DFT results

Formula, Space group, Case, Functional, Remark, Result
ordered Cs0.5K0.5PbBi, "Cm, No. 8", "As-on-Bi substitution, 1 of 12 replaced", PET-OMat-S (machine-learned potential), -, substitution energy 0.22 eV
(11-20)-oriented BaNi2Si surface, "P6_3/mmc, No. 194", slab thickness = 10.0 Å, OFR2, -, work function Φ 2.67 eV
(100)-oriented MgLaNO surface, "Pca2_1, No. 29", slab thickness = 14.2 Å, vdW-DF3-opt1, doubtful: it includes the strain energy of another functional's geometry, surface energy γ 0.96 J/m2
Ag2CuSnSe4, I-4, "(100) surface, 8.8 Å film", r²SCAN, -, DOS within ~0.2 eV of E_F 0.499 states/eV per atom
Ca2Zn3In, "Cm, No. 8", "Hg-on-In substitution, 1 of 4 replaced", optB88-vdW, -, DOS within ~0.4 eV of E_F 0.502 states/eV per atom
(010)-oriented ordered Cd0.2Hg0.4Zn0.4Se surface, "Imm2, No. 44", slab thickness = 4.2 Å, LDA, -, VBM depth below vacuum 5.39 eV
Cu2TeBr6, "R-3, No. 148", -, r2SCAN+D3(BJ), -, mean atomic volume 28.0 Å3/atom
(001)-oriented LaZrCu surface, "Cmcm, No. 63", slab thickness = 7.4 Å, r2SCAN+D3(BJ), -, work function Φ 3.47 eV
PtAu3B4, "C222, No. 21", -, r²SCAN, -, density ρ 12.01 g/cm³; mean NN distance 1.949 angstrom; a 5.796 angstrom; cell parameter along the b axis 6.823 angstrom; length of lattice vector c 5.799 angstrom; mean interatomic distance between platinum and its 4 nearest neighbouring atoms 2.140 angstrom
Fe5CoSi2, P-4m2, "Ni substituting for Co, 1 in 4", PBEsol+DMFT, -, largest persistent d-electron local moment in the paramagnet 2.393 Bohr magnetons; maximum short-time (τ = 0) d-shell moment 2.643 Bohr magnetons
Zr4SiC2, "P2_1/m, No. 11", "neutral Zr vacancy (16-fold site), 28-site supercell, all Δμ = 0 relative to the elemental phases", r²SCAN, -, E_f 4.26 eV
MnCuFe8Pd4Ni2, "I4/mmm, No. 139", -, PBEsol, -, mean atomic volume 12.0 Å3/atom
La2ZnTiO6, P21/c, "(010) surface, 8.4 Å film", HSE12s, -, VBM depth below vacuum 6.91 eV
Nb2WTiO8, "Cmmm, No. 65", -, PBEsol, -, lowest q = 0 optical phonon frequency ν_opt (minus sign if imaginary) 100.2 1/cm
MgPd4Sn2, R-3m, "(0001) surface, 7.2 Å film", PBEsol, -, surface energy γ 0.79 J/m2
Ti2AlN, "P6_3/mmc, No. 194", "F-on-N substitution, 1 of 8 replaced", r²SCAN, -, a 2.973 angstrom; length of lattice vector c 13.73 angstrom; average distance from the impurity site to the 6 nearest atoms 2.222 angstrom; change in cell volume per atom 0.547 %
Cd4Zn2S3Te3, "P3m1, No. 156", "In-on-Cd substitution (site 2 of 4), 1 of 12 replaced", HSE06, doubtful, total magnetic moment per cell 0.500 Bohr magnetons; largest atomic spin magnetic moment 0.161 Bohr magnetons
Mg2Zn3O5, Cm, "Mn substituting for Zn (site 1 of 2), 1 in 9", r²SCAN, -, total magnetic moment per cell 5 Bohr magnetons; largest atomic spin magnetic moment 4.404 Bohr magnetons
Ti6NiBi2, "P31m, No. 157", "neutral Ni self-interstitial, cell size N_atoms = 27", PBEsol, -, DOS within ~0.4 eV of E_F 0.924 states/eV per atom
ordered HgS0.5Te0.5, "I-42d, No. 122", "Br-on-S substitution, 1 of 8 replaced", MS1, doubtful: it includes the strain energy of another functional's geometry, substitution energy -0.25 eV
rutile-type iridium oxide, -, "Mn-on-Ir substitution, 1 of 8 replaced", HSE06, "doubtful: the cells may be in different spin or electronic states, so their differences needn't come from the stated change", DOS within ~0.4 eV of E_F 0.113 states/eV per atom
Co2Ni5Pt3Cu6, P1, -, MACE-MPA-0 (machine-learned potential), -, ΔE_f -0.02 eV per atom
CaPt2AlGe, "P4/nmm, No. 129", "Pb-on-Al substitution, 10% Pb substitution", PBEsol, -, DOS within ~0.4 eV of E_F 0.536 states/eV per atom
Sr3CoC3N3, "P6_3/m, No. 176", -, N12-SX, -, calculated lowest direct bandgap 2.048 eV
(11-20)-oriented BaSr2Ca4 surface, "P3m1, No. 156", slab thickness = 6.0 Å, r²SCAN, -, mean NN distance 3.943 angstrom; slab thickness between the outermost nuclei 4.960 angstrom; minimum atomic pair distance r_min 3.734 angstrom
(010)-oriented ordered In0.8Al0.2P0.4Sb0.6 surface, "Imm2, No. 44", slab thickness = 4.4 Å, PBEsol, -, EA 4.14 eV
Ni4AgPdSn8, C2/m, -, PBEsol, -, DOS within ~0.4 eV of E_F 0.365 states/eV per atom; polycrystalline shear modulus in the Voigt-Reuss-Hill approximation 46.59 GPa; Young's modulus (Voigt–Reuss–Hill average) 121.7 GPa; maximum zone-centre vibrational frequency of the computational cell 223.2 1/cm; Ni2AgSn4–Ni2PdSn4 mixing energy (R-3m endmembers as reference) -0.129 meV/atom; Hill-averaged Poisson ratio 0.306
PtNiCu2, "P4mm, No. 99", -, r²SCAN, doubtful, spin polarization near the Fermi level -46.36 %; polycrystalline shear modulus in the Voigt-Reuss-Hill approximation 64.96 GPa; Young's modulus (Voigt–Reuss–Hill average) 175.1 GPa; C11 301.6 GPa; C12 123.7 GPa; C13 175.2 GPa
Pb7S6Te, R-3m, -, LDA, -, C13 47.68 GPa; C33 90.08 GPa; C44 55.69 GPa; Hill-averaged Poisson ratio 0.257
L21 Co2FeAl, -, "Ge-on-Co substitution, 1 of 16 replaced", r²SCAN, -, a 5.697 angstrom; average distance from the impurity site to the 8 nearest atoms 2.538 angstrom; change in cell volume per atom 2.019 %
Cs2AgBiCl6 (cesium silver bismuth chloride), "I4/m, No. 87", "(100) surface, slab thickness = 11.3 Å", r²SCAN, doubtful: it includes the strain energy of another functional's geometry, surface energy γ 0.26 J/m2
In4GaBAs6, "P1, No. 1", "Ge-on-B substitution, 1 of 4 replaced", PBEsol, doubtful, substitution energy -1.64 eV